Simulation summary

## Y2Pd4Pt2B (space group P4/mmm)
r2SCAN meta-GGA results
volume: 16.4 Å³ per atom

## BaPt₂Se₃ (space group P4₁2₁2)
r2SCAN+rVV10 results
electron density of states mass: 3.9 m_e
effective density of conduction states at 300 K: 1.9e+20 per cm³
distance to the next conduction band: 0.00 eV
hole mass: 2.6 m_e
hole density of states mass: 2.6 m_e
effective density of valence states at 300 K: 1e+20 per cm³